We ran r2SCAN on a Ga atom (bonded to 4 O; 3.71 Å from the defect) at interstitial H (charge -1; as H on metal; nearest metals Zn at 1.6 Å, Zn at 1.7 Å, Ga at 3.7 Å, In at 3.8 Å and Zn at 3.9 Å) in low-density a-InGaZnO₄ (ρ = 4.75 g/cm³) (remark: such values missed their lab check; a learned potential made the glass; usually not the lowest form at this charge; includes a lasting rearrangement of the glass) and found that its C_Q (e²qQ/h) of ⁷¹Ga is -9.1 MHz and its EFG asymmetry parameter η is 0.76.